Relaxed structures from a DFT study of an N vacancy near the interface of SiO2 on GaN(1-100)

They can include metastable forms and reference structures, such as a clean host or a free molecule. Learned potentials proposed many of the starting structures, and made any amorphous part.

A periodic cell (Ga80H4N79O70Si35, net moment 1 μB), relaxed in r2SCAN:
268
Lattice="12.7344 0 0 0 10.3688 0 -0.7418 0.9081 25.2844" pbc="T T T"
N 10.896 4.7 0.405
Ga 10.909 2.727 0.583
N 4.58 4.837 0.627
Ga 10.934 7.932 0.634
Ga 1.396 8.036 0.603
N 10.857 9.886 0.631
N 1.472 10.027 0.591
Ga 1.409 2.789 0.674
N 7.716 4.605 0.693
N 1.401 4.741 0.658
Ga 7.743 8.012 0.674
Ga 4.6 2.879 0.794
Ga 4.558 8.059 0.798
N 4.631 10.011 0.817
Ga 7.738 2.693 0.934
N 7.705 9.981 0.89
Ga 12.525 0.231 1.482
Ga 9.341 5.358 1.536
Ga 12.484 5.417 1.456
N 12.516 2.181 1.56
Ga 6.177 5.421 1.649
Ga 2.972 5.473 1.586
N 9.342 7.305 1.609
N 12.547 7.368 1.572
Ga 9.353 0.205 1.711
Ga 2.994 0.276 1.682
N 9.411 2.149 1.716
N 2.988 2.226 1.671
N 2.927 7.414 1.66
N 6.17 7.365 1.672
Ga 6.157 0.261 1.828
N 6.119 2.2 1.824
N 12.504 4.773 3.333
Ga 12.512 2.811 3.401
N 2.978 4.798 3.423
N 9.347 4.764 3.408
Ga 9.345 7.962 3.447
Ga 12.526 7.996 3.403
N 12.528 9.96 3.359
Ga 2.972 2.843 3.491
Ga 9.374 2.812 3.511
N 6.159 4.791 3.487
Ga 2.949 8.014 3.485
Ga 6.169 7.991 3.509
N 9.351 9.919 3.513
N 2.972 9.97 3.488
Ga 6.155 2.843 3.599
N 6.154 9.94 3.601
Ga 1.353 5.413 4.317
Ga 10.945 5.407 4.331
Ga 1.354 0.235 4.353
Ga 4.544 0.237 4.447
Ga 7.774 0.217 4.447
Ga 10.964 0.212 4.366
N 1.36 2.189 4.361
N 4.542 2.19 4.446
N 7.779 2.176 4.442
N 10.964 2.167 4.397
Ga 4.554 5.431 4.389
Ga 7.772 5.412 4.386
N 1.356 7.362 4.372
N 4.552 7.375 4.402
N 7.766 7.357 4.42
N 10.949 7.355 4.361
Ga 1.363 2.81 6.2
Ga 10.939 2.809 6.224
N 1.366 4.764 6.167
N 4.569 4.774 6.226
N 7.763 4.774 6.229
N 10.932 4.764 6.184
Ga 1.368 7.994 6.199
Ga 4.559 8.007 6.241
Ga 10.938 7.997 6.2
N 1.367 9.951 6.193
N 10.947 9.951 6.209
Ga 4.556 2.822 6.264
Ga 7.768 2.82 6.266
Ga 7.758 7.997 6.263
N 7.759 9.949 6.272
N 4.547 9.956 6.263
N 2.951 2.175 7.133
N 12.519 2.171 7.139
Ga 2.955 5.406 7.102
Ga 6.166 5.415 7.149
Ga 9.361 5.408 7.147
Ga 12.518 5.4 7.11
N 12.517 7.346 7.113
N 2.963 7.353 7.12
Ga -0.204 10.582 7.143
N 6.165 2.183 7.16
N 9.357 2.179 7.177
N 6.144 7.365 7.173
N 9.368 7.36 7.159
Ga 2.942 10.585 7.15
Ga 6.149 10.594 7.157
Ga 9.364 10.591 7.152
Ga -0.206 2.809 8.97
Ga 2.941 2.807 8.96
Ga 6.162 2.831 8.988
Ga 9.349 2.822 9.016
N -0.192 4.784 8.977
N 2.942 4.784 8.957
N 6.169 4.79 8.995
N 9.365 4.777 8.993
Ga -0.088 7.946 8.966
Ga 2.842 7.956 8.979
Ga 6.113 8.004 9.015
Ga 9.395 8.004 8.992
N -0.207 9.903 8.968
N 2.95 9.908 8.973
N 6.137 9.951 8.981
N 9.355 9.958 8.986
N 1.368 2.055 9.802
Ga 1.38 5.59 9.813
N 4.556 2.172 9.851
N 7.74 2.205 9.946
N 10.945 2.184 9.923
Ga 4.546 5.433 9.872
Ga 7.778 5.403 9.935
Ga 10.951 5.404 9.941
N 7.764 7.358 9.87
Ga 1.372 10.469 9.937
Ga 4.534 10.569 9.895
Ga 7.734 10.613 9.867
Ga 10.958 10.582 9.898
N 4.465 7.383 9.99
N 11.024 7.357 9.951
Ga 1.333 2.796 11.562
Ga 4.529 2.837 11.652
N 4.563 4.802 11.677
N 1.432 6.008 11.661
Ga 7.776 8.034 11.664
N 10.938 9.945 11.713
N 4.532 9.97 11.722
N 7.714 9.982 11.667
Ga 7.714 2.841 11.809
Ga 10.966 2.845 11.762
N 7.81 4.783 11.8
N 10.948 4.803 11.79
Ga 10.964 8.01 11.79
N 1.377 9.759 11.769
Ga 4.567 8.05 11.874
Ga 1.415 7.882 12.386
N 2.921 2.181 12.477
N -0.179 2.059 12.594
N 9.345 2.162 12.622
Ga 6.165 5.385 12.644
Ga 3.042 5.549 12.637
N 6.242 7.338 12.631
Ga 9.324 10.599 12.57
N 6.08 2.159 12.72
Ga -0.181 5.473 12.715
N 9.328 7.432 12.684
Ga -0.212 10.475 12.706
Ga 2.947 10.568 12.712
Ga 6.133 10.563 12.664
Ga 9.376 5.447 12.823
N -0.382 7.391 13.081
N 3.206 7.456 13.281
H 9.384 2.426 13.609
O 2.722 4.465 14.012
Si 2.838 2.881 14.091
O -0.14 4.336 14.128
Si 0.029 2.749 14.19
O 5.989 4.439 14.184
O 6.079 9.551 14.183
O 9.134 9.815 14.172
H 2.866 10.278 14.201
Si 5.733 2.87 14.322
Si 6.377 7.982 14.281
Si 9.2 8.222 14.287
O -0.271 9.678 14.357
O 9.514 5.04 14.6
Si 12.058 8.147 14.642
O 1.488 2.288 14.757
O 4.224 2.449 14.782
O 7.828 7.627 14.914
O 11.614 1.995 15.037
Si 3.709 7.516 14.998
O 5.279 7.101 15.064
O 10.524 7.848 15.104
O 6.605 2.159 15.448
O 0.128 7.426 15.836
O 3.731 8.962 15.77
O 2.899 6.465 15.924
Si 9.38 4.723 16.174
O 7.921 4.116 16.483
Si 11.386 2.32 16.599
O 10.425 3.587 16.661
Si 7.275 2.692 16.813
O 8.267 1.468 17.09
O 0.076 2.696 17.251
O 9.595 5.902 17.258
O 10.791 1.048 17.4
Si 3.909 9.21 17.37
Si 0.093 7.623 17.453
Si 2.799 6.455 17.555
O 0.392 9.204 17.645
O 2.8 10.339 17.726
O 1.252 6.625 17.996
O 3.633 7.755 18.049
O 6.339 2.932 18.091
O 5.303 9.673 18.069
Si 9.364 1.069 18.169
O 3.437 5.136 18.228
O 11.472 7.313 18.251
Si 1.437 10.028 18.546
Si 10.104 6.547 18.644
Si 0.431 2.533 18.819
O 9.03 10.012 18.775
O 0.814 1.005 19.137
O 1.632 3.508 19.139
O 8.919 7.507 19.168
O 9.386 2.217 19.315
O 4.148 2.794 19.345
Si 3.111 4.021 19.367
Si 5.734 2.564 19.532
O 11.911 2.976 19.715
O 1.828 9.037 19.733
Si 5.64 9.863 19.669
Si 8.562 8.913 19.848
O 6.037 1.037 19.921
O 10.424 5.589 19.935
O 6.956 9.003 20.096
Si 10.58 2.395 20.401
O 4.326 9.532 20.581
O 6.354 3.456 20.738
O 10.925 0.918 20.931
O 3.175 4.62 20.858
O 3.264 7.194 20.886
Si 2.919 8.754 20.867
O 8.158 5.339 21.168
O 5.481 5.872 21.235
O 9.445 9.117 21.206
Si 9.756 5.069 21.324
O 10.066 3.482 21.474
Si 6.677 4.814 21.544
Si 3.88 5.881 21.535
O 12.075 8.982 21.767
Si 10.74 9.922 21.778
O 2.083 9.109 22.193
O 10.353 5.749 22.705
Si 0.589 9.27 22.798
O 3.48 5.803 23.113
O 0.331 10.861 23.109
O 6.676 4.679 23.166
O 10.549 10.438 23.292
O 2.642 0.895 23.835
O 8.223 11.04 23.809
O 8.27 6.594 23.933
O 5.439 11.075 23.875
Si 9.877 6.461 24.091
O 5.634 6.829 24.136
Si 6.896 5.851 24.249
O 0.53 8.409 24.16
Si 9.756 1.037 24.271
Si 1.106 1.284 24.252
O 10.431 7.926 24.349
O 10.098 2.603 24.353
O 0.792 2.847 24.355
Si 4.043 6.63 24.369
H 7.055 8.733 24.45
Si 6.873 1.17 24.532
Si 4.043 1.305 24.491
O 4.091 2.9 24.535
O 3.479 8.11 24.514
O 6.973 2.742 24.652
H 0.692 5.991 24.977

A periodic cell (Ga80H4N79O70Si35, charge -2, net moment 1 μB), relaxed in r2SCAN:
268
Lattice="12.7344 0 0 0 10.3688 0 -0.7418 0.9081 25.2844" pbc="T T T"
N 10.894 4.694 0.39
Ga 10.907 2.721 0.583
N 4.58 4.833 0.622
Ga 10.931 7.923 0.644
Ga 1.394 8.029 0.612
N 10.853 9.879 0.621
N 1.475 10.02 0.582
Ga 1.408 2.782 0.678
N 7.715 4.6 0.687
N 1.4 4.734 0.657
Ga 7.741 8.005 0.686
Ga 4.601 2.873 0.799
Ga 4.556 8.053 0.81
N 4.632 10.008 0.811
Ga 7.739 2.687 0.936
N 7.703 9.976 0.883
Ga 12.524 0.221 1.489
Ga 12.483 5.405 1.469
N 12.514 2.17 1.551
Ga 9.343 5.35 1.55
Ga 2.97 5.462 1.598
N 9.34 7.299 1.611
N 12.545 7.359 1.568
Ga 9.352 0.196 1.717
Ga 2.993 0.268 1.689
N 9.41 2.141 1.71
N 2.988 2.217 1.665
Ga 6.174 5.413 1.664
N 2.926 7.405 1.659
N 6.167 7.357 1.675
Ga 6.157 0.253 1.834
N 6.121 2.193 1.82
N 12.504 4.757 3.334
Ga 12.51 2.796 3.404
N 2.976 4.782 3.424
N 9.347 4.751 3.411
Ga 12.525 7.979 3.413
N 12.527 9.943 3.353
Ga 2.971 2.828 3.496
Ga 9.372 2.8 3.515
N 6.155 4.779 3.492
Ga 9.345 7.947 3.462
Ga 2.947 7.997 3.496
Ga 6.164 7.976 3.525
N 9.349 9.905 3.509
N 2.972 9.954 3.484
Ga 6.155 2.83 3.604
N 6.154 9.925 3.596
Ga 1.352 5.393 4.335
Ga 10.948 5.391 4.348
Ga 1.353 0.215 4.361
Ga 10.963 0.194 4.372
N 1.359 2.169 4.351
N 4.543 2.172 4.439
N 7.778 2.16 4.439
N 10.96 2.15 4.389
Ga 4.546 5.415 4.41
Ga 7.77 5.398 4.399
N 1.355 7.343 4.372
N 7.764 7.342 4.425
N 10.949 7.34 4.365
N 4.547 7.359 4.409
Ga 4.543 0.219 4.453
Ga 7.772 0.201 4.454
Ga 1.362 2.787 6.199
Ga 10.936 2.797 6.221
N 1.364 4.738 6.175
N 4.554 4.759 6.243
N 7.76 4.758 6.237
N 10.939 4.75 6.195
Ga 1.367 7.96 6.214
Ga 10.949 7.971 6.222
N 1.367 9.921 6.189
N 10.941 9.925 6.203
Ga 4.556 2.809 6.262
Ga 7.766 2.804 6.27
Ga 4.543 7.979 6.265
Ga 7.755 7.981 6.276
N 4.55 9.929 6.259
N 7.757 9.932 6.273
N 2.957 2.139 7.103
N 12.511 2.137 7.109
N 2.954 7.325 7.143
N 12.521 7.321 7.131
Ga -0.208 10.55 7.141
N 6.162 2.166 7.16
N 9.356 2.163 7.176
Ga -0.2 5.381 7.153
Ga 2.93 5.383 7.154
Ga 6.157 5.398 7.16
Ga 9.363 5.392 7.155
N 6.141 7.347 7.18
N 9.367 7.343 7.164
Ga 2.943 10.553 7.15
Ga 6.145 10.575 7.16
Ga 9.364 10.574 7.154
Ga -0.22 2.744 8.944
Ga 2.953 2.738 8.935
Ga 6.16 2.825 8.989
Ga 9.348 2.817 9.014
N -0.206 4.719 8.985
N 2.94 4.713 8.979
N 6.161 4.782 9.009
N 9.364 4.772 9.004
Ga 0.021 7.928 9.005
Ga 2.726 7.938 9.024
Ga 6.089 7.986 9.024
Ga 9.415 7.989 8.999
N -0.233 9.896 8.956
N 2.971 9.898 8.964
N 6.139 9.934 8.983
N 9.349 9.944 8.987
N 1.366 1.971 9.745
N 4.568 2.151 9.855
N 7.739 2.199 9.947
N 10.931 2.169 9.925
Ga 4.517 5.426 9.874
Ga 7.774 5.403 9.932
Ga 10.97 5.403 9.934
N 7.763 7.355 9.874
Ga 1.37 10.437 9.903
Ga 4.533 10.552 9.887
Ga 7.732 10.605 9.86
Ga 10.956 10.571 9.888
N 4.433 7.375 9.996
N 11.051 7.352 9.953
Ga 1.367 4.951 10.165
Ga 1.346 2.864 11.468
Ga 4.517 2.848 11.639
Ga 10.977 2.862 11.745
N 4.552 4.815 11.693
N 1.436 6.125 11.675
Ga 7.775 8.037 11.659
N 4.532 9.973 11.723
N 7.713 9.986 11.669
N 10.939 9.958 11.715
Ga 7.716 2.846 11.8
N 7.811 4.79 11.808
N 10.961 4.823 11.8
Ga 10.968 8.023 11.776
N 1.374 9.801 11.77
Ga 4.56 8.053 11.862
Ga 1.411 7.941 12.34
N 2.908 2.195 12.455
N -0.157 2.098 12.564
N 9.351 2.176 12.616
Ga 6.159 5.392 12.637
Ga 3.028 5.597 12.646
N 6.243 7.347 12.642
Ga 9.325 10.612 12.555
N 6.079 2.168 12.72
Ga -0.166 5.533 12.719
N 9.329 7.447 12.69
Ga -0.208 10.519 12.688
Ga 2.942 10.599 12.694
Ga 6.128 10.57 12.653
Ga 9.384 5.46 12.808
N 12.345 7.444 13.089
N 3.217 7.496 13.297
H 9.39 2.441 13.602
O 2.726 4.484 14.007
Si 0.043 2.785 14.149
Si 2.834 2.898 14.056
O -0.122 4.375 14.122
O 5.999 4.452 14.192
O 6.087 9.569 14.189
O 9.133 9.837 14.169
H 2.872 10.306 14.185
Si 5.725 2.883 14.307
Si 6.382 7.999 14.28
Si 9.202 8.244 14.281
O -0.291 9.737 14.36
O 9.519 5.058 14.602
Si 12.051 8.202 14.63
O 1.488 2.316 14.747
O 4.216 2.467 14.769
O 7.833 7.65 14.925
O 11.622 2.045 15.014
Si 3.718 7.55 14.988
O 5.288 7.136 15.094
O 10.524 7.888 15.118
O 6.589 2.177 15.451
O 0.128 7.485 15.835
O 3.729 8.992 15.778
O 2.905 6.502 15.927
Si 9.388 4.74 16.167
O 7.931 4.131 16.493
Si 11.4 2.348 16.573
O 10.434 3.61 16.674
Si 7.274 2.708 16.8
O 8.27 1.484 17.078
O 0.085 2.712 17.248
O 9.599 5.918 17.258
O 10.803 1.073 17.376
Si 0.09 7.662 17.445
Si 3.911 9.236 17.369
Si 2.798 6.491 17.549
O 0.386 9.241 17.667
O 2.807 10.367 17.74
O 1.25 6.664 17.993
Si 9.377 1.088 18.144
O 6.348 2.941 18.089
O 3.632 7.786 18.06
O 5.306 9.696 18.073
O 3.432 5.171 18.23
O 11.473 7.34 18.253
Si 10.108 6.567 18.637
Si 1.444 10.057 18.556
Si 0.434 2.558 18.813
O 9.045 10.029 18.753
O 0.829 1.038 19.15
O 1.628 3.544 19.139
O 8.918 7.526 19.16
O 9.395 2.226 19.302
O 4.144 2.817 19.321
Si 3.111 4.049 19.359
Si 5.729 2.583 19.523
O 11.913 3 19.708
O 1.834 9.065 19.742
Si 5.641 9.881 19.671
Si 8.574 8.938 19.833
O 6.02 1.058 19.929
O 10.424 5.611 19.93
O 6.968 9.034 20.087
Si 10.584 2.408 20.392
O 4.335 9.535 20.589
O 6.343 3.477 20.727
O 10.938 0.933 20.917
O 3.188 4.629 20.856
O 3.263 7.2 20.874
Si 2.923 8.762 20.872
O 8.155 5.348 21.152
O 5.483 5.891 21.231
O 9.457 9.139 21.187
Si 9.754 5.086 21.32
O 10.062 3.496 21.459
Si 6.676 4.828 21.543
Si 3.883 5.895 21.539
O 12.083 8.994 21.756
Si 10.751 9.939 21.771
O 2.088 9.105 22.198
O 10.354 5.762 22.693
Si 0.592 9.275 22.802
O 3.473 5.816 23.109
O 0.339 10.866 23.1
O 6.676 4.675 23.157
O 10.55 10.453 23.278
O 2.646 0.898 23.823
O 8.219 11.035 23.799
O 8.266 6.582 23.909
O 5.439 11.077 23.865
Si 9.873 6.46 24.095
O 5.632 6.818 24.115
O 0.525 8.41 24.155
Si 9.75 1.034 24.274
Si 1.111 1.283 24.256
O 10.089 2.6 24.34
O 0.794 2.846 24.347
Si 6.896 5.845 24.253
O 10.414 7.933 24.338
Si 4.043 6.63 24.377
Si 6.872 1.165 24.532
Si 4.044 1.303 24.494
O 4.091 2.899 24.53
O 3.49 8.114 24.51
H 7.045 8.723 24.459
O 6.973 2.739 24.645
H 0.69 5.986 24.977

A periodic cell (Ga80H4N79O70Si35, charge +3), relaxed in HSE06:
268
Lattice="12.7344 0 0 0 10.3688 0 -0.7418 0.9081 25.2844" pbc="T T T"
N 10.886 4.694 0.42
Ga 10.9 2.722 0.571
N 4.57 4.831 0.628
Ga 10.93 7.931 0.622
Ga 1.39 8.041 0.584
N 10.851 9.882 0.634
N 1.461 10.029 0.592
Ga 1.401 2.791 0.657
N 7.707 4.606 0.694
N 1.391 4.743 0.656
Ga 7.733 8.015 0.66
Ga 4.591 2.876 0.779
Ga 4.548 8.056 0.779
N 4.62 10.007 0.817
Ga 7.727 2.692 0.912
N 7.696 9.98 0.892
Ga 12.475 5.423 1.434
Ga 12.516 0.237 1.457
Ga 9.33 5.359 1.515
N 12.509 2.185 1.561
Ga 6.168 5.422 1.623
Ga 2.965 5.479 1.563
N 9.336 7.307 1.605
N 12.545 7.372 1.576
Ga 9.344 0.209 1.69
Ga 2.985 0.281 1.659
N 2.978 2.231 1.67
N 9.399 2.151 1.712
N 2.917 7.419 1.662
N 6.159 7.366 1.669
Ga 6.148 0.266 1.808
N 6.111 2.202 1.821
N 12.501 4.789 3.34
Ga 12.505 2.826 3.381
N 2.967 4.814 3.426
N 9.338 4.776 3.41
Ga 9.335 7.974 3.417
Ga 12.527 8.013 3.384
N 12.522 9.975 3.365
Ga 9.363 2.823 3.49
Ga 2.966 2.859 3.47
N 6.153 4.804 3.486
Ga 2.938 8.032 3.464
Ga 6.167 8.004 3.48
N 9.346 9.93 3.514
N 2.966 9.988 3.49
Ga 6.152 2.855 3.578
N 6.15 9.951 3.602
Ga 10.955 0.234 4.339
Ga 1.349 0.263 4.321
Ga 1.347 5.436 4.294
Ga 10.935 5.416 4.303
Ga 7.769 0.235 4.428
Ga 4.543 0.26 4.418
N 1.353 2.214 4.369
N 4.536 2.211 4.448
N 7.773 2.193 4.447
N 10.957 2.186 4.4
Ga 4.549 5.442 4.361
Ga 7.765 5.425 4.366
N 1.352 7.387 4.399
N 4.542 7.388 4.396
N 7.76 7.372 4.418
N 10.946 7.367 4.355
Ga 10.899 8.024 6.141
Ga 10.921 2.842 6.201
Ga 1.36 2.855 6.178
Ga 4.567 2.86 6.24
N 1.36 4.811 6.184
N 4.562 4.814 6.231
N 7.756 4.8 6.234
N 10.923 4.798 6.188
Ga 4.591 8.037 6.182
Ga 7.755 8.026 6.23
Ga 1.365 8.05 6.19
N 1.365 9.992 6.202
N 10.944 9.97 6.218
Ga 7.764 2.843 6.25
N 4.547 9.979 6.267
N 7.759 9.974 6.278
Ga 2.946 0.285 7.094
Ga 6.155 0.261 7.143
Ga 12.524 0.277 7.091
N 2.95 2.221 7.13
N 12.514 2.212 7.138
Ga 2.954 5.429 7.086
Ga 6.165 5.44 7.137
Ga 9.347 5.43 7.138
Ga 12.503 5.416 7.092
N -0.211 7.379 7.149
Ga 9.359 10.624 7.146
N 6.159 2.215 7.17
N 9.356 2.208 7.188
N 2.949 7.393 7.162
N 6.141 7.398 7.181
N 9.364 7.391 7.168
Ga 3.297 8.178 8.816
Ga 12.189 8.159 8.798
Ga 2.992 2.798 8.942
N 2.971 4.808 8.948
Ga -0.259 2.786 8.955
Ga 6.176 2.871 8.982
Ga 9.331 2.855 9.011
N -0.255 4.792 8.964
N 6.161 4.827 9
N 9.349 4.809 9.001
Ga 6.192 8.043 9.005
Ga 9.309 8.037 8.985
N -0.215 9.997 8.982
N 2.971 10.014 8.977
N 6.146 9.986 8.986
N 9.36 9.986 9.005
N 1.37 2.191 9.867
N 4.575 2.227 9.886
Ga 1.36 5.054 9.858
Ga 7.764 5.415 9.949
Ga 4.564 5.457 9.89
N 7.759 7.375 9.902
Ga 1.385 10.553 9.948
Ga 10.92 10.642 9.947
Ga 4.59 10.65 9.929
Ga 7.737 10.659 9.881
N 7.739 2.243 9.961
N 10.924 2.217 9.958
Ga 10.909 5.412 9.963
N 4.515 7.418 10.017
N 10.967 7.381 9.98
Ga 1.388 2.853 11.671
Ga 4.572 2.903 11.691
N 1.364 4.899 11.706
N 4.542 4.866 11.698
Ga 7.776 8.069 11.687
N 4.549 10.007 11.735
N 7.726 10.013 11.677
Ga 7.714 2.874 11.827
Ga 10.934 2.88 11.797
N 7.784 4.816 11.81
N 10.899 4.822 11.811
Ga 10.989 8.019 11.826
N 1.403 9.916 11.77
N 10.971 9.969 11.771
Ga 4.564 8.089 11.912
N 2.967 2.27 12.539
N -0.153 2.167 12.618
N 9.341 2.185 12.65
N 6.236 7.376 12.637
Ga 9.315 10.629 12.599
N 6.095 2.186 12.736
Ga 6.151 5.422 12.676
Ga 2.982 5.482 12.689
N 9.341 7.47 12.687
Ga -0.196 10.596 12.689
Ga 6.158 10.596 12.695
Ga 3.013 10.69 12.712
Ga -0.232 5.353 12.777
Ga 9.328 5.476 12.85
Ga 1.414 8.346 12.914
N -0.271 7.266 13.004
N 3.114 7.424 13.269
H 9.362 2.441 13.639
Si 2.897 2.909 14.196
O 2.811 4.487 14.152
O 5.96 4.452 14.185
O 0.164 9.403 14.176
O 6.069 9.57 14.193
O 9.139 9.851 14.194
H 2.856 10.195 14.157
Si 0.049 2.737 14.284
O -0.206 4.307 14.258
Si 6.38 8.01 14.297
Si 9.21 8.263 14.287
Si 5.769 2.882 14.359
O 9.428 5.129 14.617
Si 12.144 7.983 14.625
O 1.53 2.29 14.788
O 4.276 2.402 14.825
O 7.841 7.667 14.91
O 11.718 1.793 15.034
O 5.279 7.078 15.012
Si 3.711 7.467 15.045
O 10.598 7.939 15.023
O 6.684 2.194 15.445
O 0.13 7.261 15.838
O 3.731 8.924 15.755
O 2.911 6.417 15.943
Si 9.348 4.689 16.174
O 10.31 3.416 16.391
Si 11.322 2.207 16.565
O 7.883 4.155 16.559
Si 7.261 2.709 16.873
O 8.218 1.468 17.161
O 10.726 0.937 17.338
O -0.067 2.722 17.265
O 9.733 5.787 17.28
Si 3.92 9.179 17.375
Si 0.126 7.532 17.473
Si 2.832 6.394 17.588
O 0.463 9.108 17.552
O 2.809 10.307 17.692
O 1.28 6.54 18.008
O 3.646 7.718 18.029
O 6.27 2.931 18.102
O 5.316 9.629 18.054
Si 9.345 1.037 18.192
O 3.484 5.083 18.24
O 11.505 7.279 18.27
Si 1.442 9.977 18.498
Si 10.141 6.505 18.67
Si 0.412 2.497 18.8
O 8.998 10.002 18.817
O 0.753 0.944 19.016
O 1.672 3.421 19.012
O 8.942 7.483 19.113
O 9.483 2.231 19.27
O 4.153 2.766 19.45
Si 3.106 3.976 19.38
Si 5.739 2.526 19.57
O 1.832 9.012 19.701
Si 5.651 9.821 19.662
O 11.986 2.936 19.808
O 6.063 0.991 19.896
Si 8.557 8.859 19.852
O 10.436 5.575 19.972
O 6.949 8.936 20.086
Si 10.614 2.372 20.427
O 4.319 9.518 20.551
O 6.406 3.39 20.766
O 3.061 4.628 20.845
O 10.885 0.88 20.941
O 3.277 7.19 20.899
Si 2.916 8.743 20.854
O 8.151 5.317 21.168
O 5.437 5.769 21.217
O 9.444 9.05 21.206
Si 9.744 5.04 21.343
O 10.059 3.455 21.48
Si 6.676 4.773 21.547
Si 3.841 5.845 21.528
O 12.066 8.963 21.771
Si 10.72 9.882 21.782
O 2.069 9.119 22.164
O 10.33 5.711 22.73
Si 0.584 9.263 22.786
O 3.47 5.777 23.114
O 0.313 10.849 23.112
O 6.691 4.686 23.174
O 10.525 10.402 23.297
O 2.628 0.884 23.841
O 8.213 11.029 23.819
O 5.426 11.06 23.881
O 8.267 6.617 23.967
Si 9.871 6.45 24.097
O 5.621 6.826 24.144
Si 1.094 1.279 24.239
Si 6.893 5.862 24.243
O 0.542 8.407 24.153
Si 9.746 1.023 24.262
O 10.095 2.583 24.359
O 0.781 2.838 24.354
Si 4.03 6.615 24.355
O 10.456 7.897 24.369
H 7.033 8.734 24.433
Si 6.86 1.161 24.523
Si 4.031 1.296 24.482
O 4.081 2.887 24.535
O 3.457 8.086 24.52
O 6.955 2.731 24.646
H 0.682 5.99 24.975
